{"compound": "Si hopping along Si⁰-Si²⁺-O at a Si(001)/SiO2 interface, model A (entry 19: Si-Si 2.35 Å, Si-O-Si 139°)", "method": "PET-MAD (a learned potential)", "formation energy relative to the atom in crystalline Si [eV]": 3.77, "energy change in the hop [eV]": -0.582}
{"compound": "Ru (11-21) grain boundary", "method": "DFT (r2SCAN)", "boundary energy [J/m²]": 1.02, "excess volume [Å]": 0.0537, "specific resistance [fΩ m²]": 0.4093}
{"compound": "As substituting for Ge in an amorphous Ti₀.₃₃(Si,Ge)0.67 contact film on Si₀.₅Ge₀.₅ (sample 3, site 5, 3 Ti and 2 Si neighbors)", "method": "HSE06+SOC", "segregation energy from the bulk [eV]": -1.33, "shift of the electron barrier [eV]": 0.0245}
{"compound": "a-Ti₀.₅₀Si₀.₅₀/Si contact sample 11 with interstitial Sb in the film (site 1, neighbors: 3 Ti, 5 Si)", "method": "a tunnelling model on r²SCAN (VASP, relaxed, spin orbit: False)", "log10 of the contact resistivity in Ω cm²": -9.26}
{"compound": "-4.9%-strained Re/Ir/Pd(111) surface (one Re layer) with adsorbed oxygen", "method": "r²SCAN (our DFT code)", "remark": "may be unconverged", "change in work function at 1/4 ML [eV]": 0.01}
{"compound": "Mg hop across Si-O-Si unit no. 19 (132°), along Si(IV)-O-Si(IV), in SiO₂ glass (model A, total charge +2)", "method": "PET-MAD (a learned potential)", "formation energy relative to the atom in crystalline Si and a host with the same charge [eV]": -0.0396, "energy change in the hop [eV]": 0.453}
{"compound": "boron replacing silicon at site 1 (surrounded by 2 Ge and 2 Si) in atomic layer 4 of sample 14 of an amorphous Ti₀.₅₀(Si,Ge)0.50 contact on Si₀.₅Ge₀.₅", "method": "r²SCAN (VASP, unrelaxed)", "segregation energy from the bulk [eV]": -0.312, "shift of the electron barrier [eV]": 0.694}
{"compound": "gallium replacing silicon at site 1 (surrounded by 1 Ge and 3 Si) in atomic layer 1 of sample 3 of an amorphous Ti₀.₃₃(Si,Ge)0.67 contact on Si₀.₅Ge₀.₅", "method": "r²SCAN (VASP, relaxed)", "segregation energy from the bulk [eV]": -0.259, "shift of the electron barrier [eV]": 0.354, "volume added by the dopant [Å³]": 0.920}
{"compound": "(20-21) grain boundary in Ru with interstitial O at site 3", "method": "LDA (SIESTA, unrelaxed, minimal basis)", "specific resistance [fΩ m²]": 0.3509}
{"compound": "reaction between F₂(H₃SiO)Si-OSiH₃ and HF", "method": "CCSD(T) at the basis limit", "barrier [eV]": 0.874, "reaction energy [eV]": -0.099}
{"compound": "O/Au(111) adsorption system", "method": "BEEF-vdW (VASP, free layers: 2, layers: 4)", "O adsorption energy at 1/4 ML [eV]": -0.068, "change in work function at 1/4 ML [eV]": 0.54, "upright O vibration at 1/4 ML [cm⁻¹]": 343}